Crystal  System  Theory  Remark  Result
In2O3(01−12) (corundum structure)–Ti(0001) interface  -  r2SCAN+rVV10  the interface didn't stay intact; this method failed its lab check  reversible work per unit area to separate the interface into two free surfaces 4.56 J/m2; work of adhesion (limited to the metal's work of cohesion) 4.56 J/m2; Young–Dupré contact angle 27 °
P42/mnm TiO2(100) on Pm-3m BaZrO3(100)  -  r2SCAN+rVV10 with HSE06 band edges  -  valence band discontinuity ΔE_v (positive if higher in TiO2) -0.39 eV; conduction band discontinuity ΔE_c (positive if higher in TiO2) -1.69 eV
P63/mmc InGaO3(0001) on P-6c2 BaTiSi3O9(0001)  -  r2SCAN+rVV10 with HSE06 band edges  -  valence band discontinuity ΔE_v (positive if higher in InGaO3) -0.39 eV; conduction band discontinuity ΔE_c (positive if higher in InGaO3) -2.16 eV
YPt2 on BAs(001)  -  r2SCAN meta-GGA  -  interfacial energy 0.54 J/m2
monoclinic La2Si2O7(011)/tetragonal SrWO4(001) interface  -  r2SCAN+rVV10  -  work per unit area to separate the interface into two free surfaces 1.01 J/m2; minimum distance across the interface d_min 2.39 Å; dipole potential step across the interface -2.84 eV
BaZrO3/SrZrO3, (001) orientation, at the in-plane lattice constant of BaZrO3  -  a dielectric-dependent hybrid with spin–orbit coupling  this method failed a lab check: barrier for electrons  conduction band discontinuity ΔE_c (positive if higher in SrZrO3) 0.424 eV
PtGe2/SiGe(100) interface  -  r2SCAN meta-GGA  -  interfacial energy 0.90 J/m2
rhombohedral Sb(0001)/hexagonal LaSeF(0001) interface  -  r2SCAN+rVV10  -  minimum distance across the interface d_min 3.18 Å; dipole potential step across the interface -0.55 eV
orthorhombic Y3Ge4(001)/L-Mg2NF(101)  -  r2SCAN+rVV10 with HSE06 band edges  this method failed a lab check: a barrier's change between two metals on one substrate  E_c − E_F at the interface 0.37 eV; E_F − E_v at the interface 3.30 eV
Pnma Sr2Si(100) on I41/amd ThSiO4(110)  -  r2SCAN+rVV10 with HSE06 band edges  -  valence band discontinuity ΔE_v (positive if higher in Sr2Si) 5.19 eV; conduction band discontinuity ΔE_c (positive if higher in Sr2Si) -0.82 eV
HfO2(100) (polar orthorhombic hafnia structure)–NiAl(110) interface  -  r2SCAN+rVV10  this method failed a lab check: a work of adhesion's change between two substrates  reversible work per unit area to separate the interface into two free surfaces 1.15 J/m2; work of adhesion (limited to the metal's work of cohesion) 1.15 J/m2; Young–Dupré contact angle 115 °
Fm-3m ErAs(100) on P-3m1 Ba3MgNb2O9(01-11)  -  r2SCAN+rVV10  -  minimum distance across the interface d_min 2.38 Å; dipole potential step across the interface 0.75 eV
film of crystalline TiWN2 on amorphous HfO2, with 4.5 interfacial O atoms per nm²  -  r2SCAN meta-GGA  a learned potential made the glass  Φ_m of the separated electrode 5.990 eV
P-for-Si substitution at the abrupt interface of SiO2 with (111)-oriented Si  1.95×10¹⁴ cm⁻²  r2SCAN meta-GGA  energies inside the oxide are probably several eV too high; an idealized interface; this method failed its lab check  relative energy E_rel on an interior Si lattice site (main interface site taken as zero) 0.28 eV; energy change on moving the solute from the main interface site to a substitutional site in the 6th Si atomic layer 0.28 eV; site energy when replacing a host atom in the third silicon atomic layer, with the main interface site taken as zero 0.26 eV; E_rel (substitutional, Si atomic layer 2, main interface site = 0) 0.00 eV; ΔE vs. main interface site (Si site, atomic layer 1 of Si) 1.35 eV; energy for Si-site substitution in the SiO2 interior with respect to the main interfacial site 5.04 eV
CaSi/Si(100) interface, with segregated La  -  r2SCAN meta-GGA  -  interfacial energy 0.25 J/m2
half-Heusler VFeSb(110) grown on monoclinic Sb2AsS2(20-1)  -  r2SCAN+rVV10 with HSE06 band edges  -  valence band discontinuity ΔE_v (positive if higher in VFeSb) -0.47 eV; conduction band discontinuity ΔE_c (positive if higher in VFeSb) 0.37 eV
R-3m KSmS2(0001) on Ama2 Sr2GeSe4(010)  -  r2SCAN+rVV10  -  work per unit area to separate the interface into two free surfaces 0.72 J/m2; minimum distance across the interface d_min 2.95 Å; dipole potential step across the interface -1.91 eV
film of largely disordered AlHf on amorphous HfO2, with 7 interfacial O atoms per nm²  -  r2SCAN meta-GGA  a learned potential made the glass  Φ_m of the separated electrode 3.927 eV
Sc substituting for Co at the CoSi2(001)/Si(001) interface with a half monolayer of Co  0.84×10¹⁴ cm⁻²  r2SCAN meta-GGA  another sort of site lies lower; the contact is strongly strained; an idealized interface; this method failed its lab check  ΔE_seg (CoSi2 bulk → interface) -2.32 eV
cubic SrSe(100)/cubic BeS(100) interface  -  r2SCAN+rVV10  -  work per unit area to separate the interface into two free surfaces 0.78 J/m2; minimum distance across the interface d_min 2.20 Å; dipole potential step across the interface -1.13 eV
Mo2C/diamond(100) interface  -  r2SCAN with HSE06 band edges  this method failed its lab check  E_c − E_F at the interface 3.93 eV; E_F − E_v at the interface 1.37 eV
4H-SiC/amorphous Ho0.7Ge0.3O1.65 interface  -  dielectric-dependent PBE0  a learned potential made the glass; 4f levels left out  calculated electronic band gap of the insulating layer 5.770 eV
Se in Au at 850 K  -  r2SCAN meta-GGA  -  free energy change per solute atom on segregation from the bulk to grain boundaries -0.461 eV; segregation energy at the most favorable site -0.642 eV; solute-induced volume change ΔV per solute atom 5.258 Å3
4H-SiC/amorphous Si0.9La0.1O1.42N0.35 interface  -  r2SCAN with hybrid band edges  a learned potential made the glass; this method failed a lab check: barrier for electrons  conduction-band offset ΔE_c (Si0.9La0.1O1.42N0.35 minus 4H-SiC) 2.343 eV